DFT results

| Crystal | Symmetry | Functional | Result |
|---|---|---|---|
| NiPt₃Te₈ | C2/m, monoclinic | r2SCAN+rVV10 | electrons per atom (filled shells, Ni 3d) 8.8; band centre from the Fermi level (filled shells, Ni 3d) -2.53 eV; electrons per atom (filled shells, Pt 5d) 8.8; band centre from the Fermi level (filled shells, Pt 5d) -4.26 eV; electrons per atom (filled shells, Te 5s) 1.9; band centre from the Fermi level (filled shells, Te 5s) -11.90 eV |
| Cu2As2O7 | C2/m | r2SCAN meta-GGA | electrons per atom (filled shells, O 2p) 5.0; band centre from the valence band top (filled shells, O 2p) -3.49 eV |
| Sr2Pd5Cu2Sb | P4/mbm | r2SCAN meta-GGA | electrons per atom (filled shells, Pd 4d) 9.5; band centre from the Fermi level (filled shells, Pd 4d) -2.75 eV; electrons per atom (filled shells, Cu 3d) 9.8; band centre from the Fermi level (filled shells, Cu 3d) -2.67 eV; electrons per atom (filled shells, Sb 5s) 1.7; band centre from the Fermi level (filled shells, Sb 5s) -9.62 eV |
| Sr₃CaSb₂S | Immm, orthorhombic | r2SCAN+rVV10 | electrons per atom (filled shells, Sb 5s) 1.8; band centre from the valence band top (filled shells, Sb 5s) -8.04 eV; electrons per atom (filled shells, Sb 5p) 4.9; band centre from the valence band top (filled shells, Sb 5p) -1.16 eV; electrons per atom (filled shells, S 3p) 5.4; band centre from the valence band top (filled shells, S 3p) -3.82 eV |
| Y₆Ni₂In | Immm, orthorhombic | r2SCAN meta-GGA | electrons per atom (filled shells, Y 4d) 2.0; band centre from the Fermi level (filled shells, Y 4d) -1.45 eV; electrons per atom (filled shells, Ni 3d) 8.9; band centre from the Fermi level (filled shells, Ni 3d) -2.01 eV; electrons per atom (filled shells, In 5s) 1.2; band centre from the Fermi level (filled shells, In 5s) -5.76 eV |
| Ba4MnGa2S6F4 | Cmce | r2SCAN meta-GGA | electrons per atom (filled shells, Ga 4p) 1.3; band centre from the valence band top (filled shells, Ga 4p) -4.31 eV; electrons per atom (filled shells, S 3p) 4.9; band centre from the valence band top (filled shells, S 3p) -2.16 eV; electrons per atom (filled shells, F 2p) 5.8; band centre from the valence band top (filled shells, F 2p) -4.43 eV |
| C₅H₆OS | P2₁2₁2₁, orthorhombic | r2SCAN+rVV10 | electrons per atom (filled shells, C 2p) 2.8; band centre from the valence band top (filled shells, C 2p) -4.97 eV; electrons per atom (filled shells, H 1s) 0.6; band centre from the valence band top (filled shells, H 1s) -5.98 eV; electrons per atom (filled shells, O 2p) 4.2; band centre from the valence band top (filled shells, O 2p) -4.85 eV |
| KGdF4 | Pnma | r2SCAN meta-GGA | electrons per atom (filled shells, F 2p) 5.6; band centre from the valence band top (filled shells, F 2p) -1.31 eV |
| Ba₂BiHfO₆ | I4/m, tetragonal | r2SCAN meta-GGA | electrons per atom (filled shells, Hf 5d) 1.8; band centre from the Fermi level (filled shells, Hf 5d) -4.13 eV; electrons per atom (filled shells, O 2p) 5.1; band centre from the Fermi level (filled shells, O 2p) -3.18 eV |
| Ti₁₃S₂₄ | P1̄, triclinic | r2SCAN meta-GGA | electrons per atom (filled shells, Ti 3d) 2.7; electrons per atom (filled shells, S 3p) 4.6; band centre from the Fermi level (filled shells, S 3p) -3.55 eV |
| SrAgAuZn₂ | Imm2, orthorhombic | r2SCAN meta-GGA | electrons per atom (filled shells, Ag 4d) 9.9; band centre from the Fermi level (filled shells, Ag 4d) -4.99 eV; electrons per atom (filled shells, Au 5d) 9.8; band centre from the Fermi level (filled shells, Au 5d) -4.74 eV; electrons per atom (filled shells, Zn 3d) 10; band centre from the Fermi level (filled shells, Zn 3d) -7.47 eV |
| LaMg₂Co | Cmcm, orthorhombic | r2SCAN meta-GGA | electrons per atom (filled shells, La 5d) 2.9; band centre from the Fermi level (filled shells, La 5d) -1.69 eV; electrons per atom (filled shells, La 4f) 0.2; band centre from the Fermi level (filled shells, La 4f) -1.12 eV; electrons per atom (filled shells, Co 3d) 7.9; band centre from the Fermi level (filled shells, Co 3d) -1.99 eV |
| TmPtIn | P6̄2m, hexagonal | r2SCAN meta-GGA | electrons per atom (filled shells, Tm 5d) 2.0; band centre from the Fermi level (filled shells, Tm 5d) -2.72 eV; electrons per atom (filled shells, Pt 5d) 9.0; band centre from the Fermi level (filled shells, Pt 5d) -3.47 eV; electrons per atom (filled shells, In 5s) 1.1; band centre from the Fermi level (filled shells, In 5s) -6.10 eV |
| FeGa₂TeO₈ | Cmmm, orthorhombic | r2SCAN+U | electrons per atom (filled shells, Fe 3d) 5.6; band centre from the Fermi level (filled shells, Fe 3d) -5.71 eV; electrons per atom (filled shells, Ga 4s) 0.5; band centre from the Fermi level (filled shells, Ga 4s) -6.18 eV; electrons per atom (filled shells, Ga 4p) 0.7; band centre from the Fermi level (filled shells, Ga 4p) -4.12 eV |
| Gd₂V₂O₇ | P1̄, triclinic | r2SCAN+U | electrons per atom (filled shells, Gd 5d) 1.1; band centre from the valence band top (filled shells, Gd 5d) -4.96 eV; electrons per atom (filled shells, Gd 4f) 7.1; band centre from the valence band top (filled shells, Gd 4f) -4.64 eV; electrons per atom (filled shells, V 3d) 3.0; band centre from the valence band top (filled shells, V 3d) -4.17 eV |
| CaCu5-type YCu₅ | - | r2SCAN meta-GGA | electrons per atom (filled shells, Y 4d) 2.2; band centre from the Fermi level (filled shells, Y 4d) -2.83 eV; electrons per atom (filled shells, Cu 3d) 9.7; band centre from the Fermi level (filled shells, Cu 3d) -3.25 eV |
| PbCuF₄ | I4/mcm, tetragonal | r2SCAN+U | electrons per atom (filled shells, Pb 6s) 1.9; band centre from the valence band top (filled shells, Pb 6s) -4.44 eV; electrons per atom (filled shells, Pb 6p) 0.6; band centre from the valence band top (filled shells, Pb 6p) -3.77 eV; electrons per atom (filled shells, Cu 3d) 9.1; band centre from the valence band top (filled shells, Cu 3d) -3.23 eV |
| Tl₂U₂S₅ | Cmce, orthorhombic | r2SCAN+rVV10 | electrons per atom (filled shells, S 3p) 4.4; band centre from the valence band top (filled shells, S 3p) -2.77 eV |
| Y₈IrIn₃ | P6₃mc, hexagonal | r2SCAN meta-GGA | electrons per atom (filled shells, In 5p) 2.7; band centre from the Fermi level (filled shells, In 5p) -1.76 eV |
| PbCrO4 | Pnma | r2SCAN meta-GGA | electrons per atom (filled shells, O 2p) 4.7; band centre from the valence band top (filled shells, O 2p) -2.49 eV |
| Ba5Ga2Al3Pb | P-6m2 | r2SCAN meta-GGA | electrons per atom (filled shells, Ba 5p) 6.0; band centre from the Fermi level (filled shells, Ba 5p) -14.05 eV; electrons per atom (filled shells, Ga 4s) 1.4; band centre from the Fermi level (filled shells, Ga 4s) -5.61 eV; electrons per atom (filled shells, Ga 4p) 2.8; band centre from the Fermi level (filled shells, Ga 4p) -1.75 eV |
| FePt₄Au | P4/mmm, tetragonal | r2SCAN meta-GGA | electrons per atom (filled shells, Fe 3d) 6.5; band centre from the Fermi level (filled shells, Fe 3d) -3.58 eV; electrons per atom (filled shells, Pt 5d) 9.0; band centre from the Fermi level (filled shells, Pt 5d) -3.18 eV; electrons per atom (filled shells, Au 5d) 9.7; band centre from the Fermi level (filled shells, Au 5d) -4.32 eV |
| Rb₃MnO₄ | C2, monoclinic | r2SCAN+U | electrons per atom (filled shells, Rb 4p) 5.9; band centre from the valence band top (filled shells, Rb 4p) -10.72 eV; electrons per atom (filled shells, Mn 3d) 4.8; band centre from the valence band top (filled shells, Mn 3d) -4.21 eV; electrons per atom (filled shells, O 2p) 5.0; band centre from the valence band top (filled shells, O 2p) -2.68 eV |
| MgIrAl₅ | P4/mmm, tetragonal | r2SCAN meta-GGA | electrons per atom (filled shells, Ir 5d) 8.3; band centre from the Fermi level (filled shells, Ir 5d) -3.90 eV; electrons per atom (filled shells, Al 3p) 2.3; band centre from the Fermi level (filled shells, Al 3p) -4.04 eV |
| MgRhCu₂ | F4̄3m, cubic | r2SCAN meta-GGA | electrons per atom (filled shells, Rh 4d) 8.9; band centre from the Fermi level (filled shells, Rh 4d) -2.13 eV; electrons per atom (filled shells, Cu 3d) 9.8; band centre from the Fermi level (filled shells, Cu 3d) -2.83 eV |
| AlBr₂Cl | Amm2, orthorhombic | r2SCAN+rVV10 | electrons per atom (filled shells, Al 3p) 1.6; electrons per atom (filled shells, Br 4p) 5.3; band centre from the valence band top (filled shells, Br 4p) -1.84 eV; electrons per atom (filled shells, Cl 3p) 5.4; band centre from the valence band top (filled shells, Cl 3p) -2.71 eV |
| Y2AgIn | P4/mmm | r2SCAN meta-GGA | electrons per atom (filled shells, Y 4d) 2.1; band centre from the Fermi level (filled shells, Y 4d) -1.97 eV; electrons per atom (filled shells, Ag 4d) 9.7; band centre from the Fermi level (filled shells, Ag 4d) -5.22 eV; electrons per atom (filled shells, In 5s) 1.2; band centre from the Fermi level (filled shells, In 5s) -5.78 eV |
| HfFe₄Sb | F4̄3m, cubic | r2SCAN meta-GGA | electrons per atom (filled shells, Hf 5d) 3.3; band centre from the Fermi level (filled shells, Hf 5d) -2.68 eV; electrons per atom (filled shells, Fe 3d) 6.8; band centre from the Fermi level (filled shells, Fe 3d) -2.49 eV; electrons per atom (filled shells, Sb 5s) 1.5; band centre from the Fermi level (filled shells, Sb 5s) -10.73 eV |
| SrPdPtSn₂ | I4̄m2, tetragonal | r2SCAN meta-GGA | electrons per atom (filled shells, Pd 4d) 9.4; band centre from the Fermi level (filled shells, Pd 4d) -3.18 eV; electrons per atom (filled shells, Pt 5d) 9.2; band centre from the Fermi level (filled shells, Pt 5d) -3.30 eV; electrons per atom (filled shells, Sn 5s) 1.5; band centre from the Fermi level (filled shells, Sn 5s) -7.72 eV |
| La₃NiAl₃Ge₂ | P6̄2m, hexagonal | r2SCAN meta-GGA | electrons per atom (filled shells, La 5d) 2.3; band centre from the Fermi level (filled shells, La 5d) -2.34 eV; electrons per atom (filled shells, La 4f) 0.2; band centre from the Fermi level (filled shells, La 4f) -1.68 eV; electrons per atom (filled shells, Ni 3d) 8.8; band centre from the Fermi level (filled shells, Ni 3d) -2.08 eV |
| AcSI | R3̄m, rhombohedral | r2SCAN+rVV10 | electrons per atom (filled shells, Ac 6d) 1.7; electrons per atom (filled shells, Ac 5f) 0.5; band centre from the valence band top (filled shells, Ac 5f) -2.13 eV; electrons per atom (filled shells, S 3p) 4.6; band centre from the valence band top (filled shells, S 3p) -1.37 eV; electrons per atom (filled shells, I 5p) 5.3 |
| LiZnGe | P6̄m2, hexagonal | r2SCAN meta-GGA | electrons per atom (filled shells, Zn 3d) 10; band centre from the Fermi level (filled shells, Zn 3d) -7.48 eV; electrons per atom (filled shells, Ge 4s) 1.6; band centre from the Fermi level (filled shells, Ge 4s) -8.54 eV; electrons per atom (filled shells, Ge 4p) 3.9; band centre from the Fermi level (filled shells, Ge 4p) -2.66 eV |